Compound  Space group  System  Functional  Remark  Result  measured
B2 ScAl  -  -  PBEsol  -  electronic density of states near the Fermi level (within about 0.4 eV) 0.505 states/eV per atom; Hill shear modulus 45.78 GPa; Young's modulus E in the Hill approximation 115.9 GPa; c11 100.2 GPa; c12 73.49 GPa; c44 97.50 GPa  -
Ca4BiTe2I  I4/mmm  (100) surface, 15.8 Å film  r2SCAN+rVV10  -  ionisation energy 4.1 eV  -
PdNi₃Au₃In₃  P3m1, No. 156  neutral V_Ni center (next to 5 Au, 3 In and 3 Ni), pure-element reservoirs, 30-atom supercell  PBEsol  -  E_form 0.6 eV  -
Cs2CaF4  I4/mmm  -  r2SCAN50  -  theoretical largest spacing between adjacent energy levels near the Fermi level 11.75 eV; theoretical HOMO-LUMO energy gap ΔEHL 11.75 eV  -
ordered In₀.₄Al₀.₆Sb  I4̄m2, No. 119  neutral V_Al center (site 2 of 2), periodic cell with 30 atoms  r²SCAN  -  mean outward relaxation of the nearest neighbours around the defect -0.291 Å; maximum displacement of a host atom from its unrelaxed position 0.321 Å  -
Sc₄Ga₂O  I4/mmm, No. 139  -  LDA  -  electronic density of states near the Fermi level (within about 0.2 eV) 0.574 states/eV per atom  -
Mn₂CrGeN  I4/mcm, No. 140  -  HSE06  doubtful: it includes the strain energy of another functional's geometry  ΔHf 0.2 eV atom⁻¹  -
CdTe  Pmmn  (100) surface, 11.5 Å film  r2SCAN+SOC  -  CBM depth below vacuum 3.9 eV  CdTe (zinc blende, F-43m): electron affinity = 4.28 eV (300 K)
YGa₃  C2/m, No. 12  neutral Heᵢ center, periodic cell with 36 atoms  PBEsol  -  electronic density of states near the Fermi level (within about 0.4 eV) 0.320 states/eV per atom  -
(112̄0) ZrNb₃N₄ surface  P6̄m2, No. 187  thickness t = 7.5 Å  PBEsol  -  E_surf 2.8 J/m2  -
CaAl₂Se₂Te₂  Cccm, No. 66  -  PBEsol  -  me* 0.38 mₑ  -
Na₃SmBr₆  R3̄, No. 148  -  PBEsol  -  ΔHf -1.7 eV atom⁻¹  -
WMoCr  P4/nmm, No. 129  -  PBEsol  without LO-TO splitting  top zone-centre optical mode 308 cm⁻¹  -
LaBiO2Te  I4mm  -  HSE06  -  cell length a 4.051 Å; cell length c 12.86 Å  -
Ca₃Ag₂Al₇  R3̄m, No. 166  Cd_Ag center, 1 of 8 replaced  r2SCAN-L  -  electronic density of states near the Fermi level (within about 0.4 eV) 0.380 states/eV per atom  -
(001) rock-salt PuSb surface  -  thickness t = 9.2 Å  HSEsol  -  theoretical bandgap energy 0.0 eV  -
In₃Ga₂AlAs₆  P1, No. 1  -  LDA  -  theoretical HOMO-LUMO energy gap ΔEHL 0.000 eV  -
VRh₃  Pm3̄m, No. 221  Mn_V center, 1 of 8 replaced  PBEsol  -  electronic density of states near the Fermi level (within about 0.4 eV) 0.793 states/eV per atom; spin polarization near the Fermi level 10.92 %; total magnetization of the cell 3.111 Bohr magnetons; maximum local spin moment 3.220 Bohr magnetons  -
(112̄0) Mg₄IrPtAl₂ surface  P6̄m2, No. 187  thickness t = 4.3 Å  HSE06  doubtful: it includes the strain energy of another functional's geometry  E_surf 1.3 J/m2  -
ordered Ga₀.₂₅Al₀.₇₅N  I4̄2m, No. 121  neutral Hᵢ center, periodic cell with 40 atoms  r²SCAN  -  maximum displacement of a host atom from its unrelaxed position 0.152 Å  -
(0001) Co₃Si₂ surface  P3̄m1, No. 164  thickness t = 9.3 Å  LDA  doubtful: it includes the strain energy of another functional's geometry  E_surf 2.6 J/m2  -
(101) Mn₃Si₄ surface  I4/mmm, No. 139  thickness t = 8.5 Å  r²SCAN  -  mean nearest-neighbour distance 2.371 Å; separation of the film's two opposite outermost atomic planes 8.161 Å; shortest interatomic contact 2.309 Å  -
Bi2S3  P-1  neutral Bi vacancy (site 1 of 3), 30-atom cell, Bi-rich  BLYP+D3  doubtful: it includes the strain energy of another functional's geometry  E_form 2.8 eV  -
TaW₃S₈  Imm2, No. 44  -  r2SCAN+D3(BJ)  -  electronic density of states near the Fermi level (within about 0.4 eV) 0.222 states/eV per atom  -